Compound; Space group; Case; Method; Remark; Result
wurtzite GaN; -; Cd–Ge complex (CdGa–GeGa), charge +1, spin 1/2, about C1 symmetry, nucleus: N with 3 Ga at 1.90 to 1.93 Å and 1 Cd at 2.13 Å, 3.54 Å from the atom with the most spin; DD-PBE0 on HSE06 geometries; -; "¹⁴N Fermi contact hyperfine constant 1.99 MHz; ¹⁴N anisotropic hyperfine constant b (A∥ = a + 2b) 3.90 MHz; e²Qq/h (¹⁴N) 0.64 MHz; spin-up minus spin-down electron count in the atom's Voronoi cell 0.074 electrons"
h-BN; P6_3/mmc; Be–Be complex (BeB–BeB), at the measured lattice, charge -1, spin 1/2, about C2 symmetry, nucleus: N with 2 B at 1.41 Å and 1 Be at 1.56 Å, 2.59 Å from the atom with the most spin, mean of 2 alike; DD-PBE0 on HSE06 geometries; -; "¹⁴N Fermi contact hyperfine constant 6.18 MHz; ¹⁴N anisotropic hyperfine constant b (A∥ = a + 2b) 2.57 MHz; e²Qq/h (¹⁴N) -1.87 MHz; spin-up minus spin-down electron count in the atom's Voronoi cell 0.042 electrons"
wurtzite AlN; -; Ca–Ca complex (CaAl–CaAl), charge 0, spin 1, about C1 symmetry, nucleus: N with 2 Al at 1.84 to 1.85 Å and 2 Ca at 2.21 to 2.27 Å, with the most spin; PBEsol on HSE06 geometries; -; "¹⁴N Fermi contact hyperfine constant 6.52 MHz; ¹⁴N anisotropic hyperfine constant b (A∥ = a + 2b) 13.8 MHz; e²Qq/h (¹⁴N) 4.31 MHz; spin-up minus spin-down electron count in the atom's Voronoi cell 0.601 electrons"
monoclinic O2Zr; -; N–Sc complex (NO–ScZr), charge +1, spin 1/2, on the O site with 3 Zr at a mean 2.09 Å, about C1 symmetry, nucleus: N with 1 O at 1.38 Å, 1 Sc at 2.13 Å and 1 Zr at 2.25 Å, part of the defect and with the most spin; r2SCAN on HSE06 geometries; in a test radical the isotropic part was over 25% off the all-electron value; "¹⁴N Fermi contact hyperfine constant 56.9 MHz; ¹⁴N anisotropic hyperfine constant b (A∥ = a + 2b) 40.3 MHz"